Ag3Al [C2/m], (100) surface, 4.0 Å film; LDA (remark: doubtful: the cells may differ in a second way, such as a distortion that only some of them made, so their differences needn't come from the stated change); electronic density of states near the Fermi level (within about 0.2 eV) 0.303 states/eV per atom
GaGeNi2O6 [R3, #146], neutral nickel vacancy (V_Ni) (site 1 of 2), supercell size: 40 atoms, reference: pure elements; GGA-PBEsol; formation energy 1.46 eV
ordered Cd0.6Hg0.4S0.8Te0.2 (100) [Imm2, #44], 8.5 Å thick layer; r2SCAN+D3(BJ); ionization energy 5.57 eV
HfVGa [Imma], W substituting for V, 1 in 12; r2SCAN+SOC; electronic density of states near the Fermi level (within about 0.4 eV) 0.855 states/eV per atom
Ta4W3Ir [Pmmm]; GGA-PBEsol; E_f -0.24 eV per atom
SrTa2V2O11 [Cm], Zr substituting for Ta (site 2 of 2), 1 in 4; HISS (remark: doubtful); calculated maximum gap around the Fermi energy 3.463 eV
pyrite-type PbO2 [Pa-3], Zn substituting for Pb, 12.5% Zn; HSE (remark: doubtful: the moment doesn't fit the electron count, so bands are partly filled on this k-mesh); calculated highest occupied to lowest unoccupied eigenvalue gap 0.000 eV; net spin magnetic moment per cell 2.25 μB; maximum local spin moment 0.360 μB
As2HgO7Sr [P-1, #2], oxygen-site nitrogen (N_O) (site 4 of 7), 1 of 28 replaced; SOGGA; net spin magnetic moment per cell 1 μB; maximum local spin moment 0.540 μB